monoclinic Pb$_{4}$Sn$_{2}$S$_{3}$Se$_{3}$ [Cm], (100)-plane biaxial strain: -1.5%, cell clamped out of plane by PET-OMAD-S (machine-learned potential) → strain-induced change in total energy 4.103 meV atom⁻¹, half-trace of the in-plane stress tensor (compression negative) -1.717 GPa
monoclinic Fe$_{3}$Co$_{2}$Ni$_{7}$ [C2], -1% isotropic strain within the (001) plane by MEAM (force field) → strain-induced change in total energy 2.774 meV atom⁻¹, half-trace of the in-plane stress tensor (compression negative) -4.057 GPa
monoclinic PdNi$_{7}$Si$_{8}$ [Cm], -1% isotropic strain within the (010) plane by MACE-MPA-0 (machine-learned potential) → strain-induced change in total energy 0.948 meV atom⁻¹, half-trace of the in-plane stress tensor (compression negative) -1.194 GPa
BaSrAl4Ge4 [Cmmm], +3% shear strain between [100] and [001] by PET-OMat-S (machine-learned potential) (remark: doubtful: it relaxed to a cell whose proportions differ from the given one's by over 8%) → strain-induced change in total energy 1.572 meV atom⁻¹, tangential stress 0.780 GPa